PBEsol run on CoNi2Pt2 in I4mm, gold substituting for platinum (next to 4 Co, 4 Ni and 4 Pt), 1 in 10 finished: density of states within about 0.4 eV of the Fermi level = 1.346 states/eV per atom, spin polarisation near the Fermi level = -46.57 %, net spin moment of the cell = 18.11 μB, largest spin moment on one atom = 1.855 μB
AM05 run on CrIrSiV in F-43m, indium substituting for silicon, 25% In finished: density of states within about 0.4 eV of the Fermi level = 0.673 states/eV per atom
r²SCAN+rVV10 run on CrMoTa4 in P4/mmm, neutral tantalum antisite on the chromium site, 24-atom cell finished: density of states within about 0.4 eV of the Fermi level = 0.983 states/eV per atom
TPSS run on Cd6SSe2Te3 in P-4m2, neutral cadmium monovacancy (site 1 of 3), 24-atom cell, from the pure elements (remark: doubtful: it includes the strain energy of another functional's geometry) finished: formation energy = 2.14 eV
mBEEF run on Ca2Ni3Pt in R-3m, neutral carbon at an interstitial site, 24-atom cell finished: density of states within about 0.4 eV of the Fermi level = 0.641 states/eV per atom
HSE06 run on As2Ge2Sr, freestanding sheet finished: calculated widest gap near the Fermi level = 1.232 eV, calculated gap between filled and empty levels = 1.232 eV
PBEsol run on InTeS2 in R-3m, (11-20) surface, 7.5 Å film (remark: doubtful) finished: work function = 4.62 eV
r2SCAN run on AlMgPt2 in I4/mmm finished: density of states within about 0.2 eV of the Fermi level = 0.234 states/eV per atom, mean Fermi velocity = 10.17 10⁵ m/s
r2SCAN run on F6FeY (001) in Fm-3m, 12.3 Å film finished: surface energy = 0.65 J/m2
r2SCAN run on CaCuPtGe2 in I-4m2, Na substituting for Ca, 1 in 5 finished: substitution energy = 1.68 eV
r²SCAN+rVV10 run on 1T-SiTe2 in P-3m1, Re substituting for Si, 11.1% Re finished: density of states within about 0.4 eV of the Fermi level = 0.496 states/eV per atom
HISS run on IS2SbSr (010) in P21/m, 15.7 Å film finished: electron affinity = 3.14 eV
PBEsol+D3(BJ) run on Cl3CsSr in P4/mbm finished: volume = 32.6 Å³/atom
PBEsol+DMFT run on CaMn2NAs in Cmcm, neutral Ca vacancy, 30-atom cell finished: largest lasting moment of a d shell in the paramagnet = 4.341 μB, largest instantaneous moment of a d shell = 4.423 μB
RS-DDH run on HfSn2SiO8 in I-4m2, Ge substituting for Si, 1 in 4 finished: calculated widest gap near the Fermi level = 4.794 eV, calculated gap between filled and empty levels = 4.794 eV
WC run on PtV3Zr2 (10-10) in P63/mmc, 8.8 Å film finished: density of states within about 0.2 eV of the Fermi level = 1.344 states/eV per atom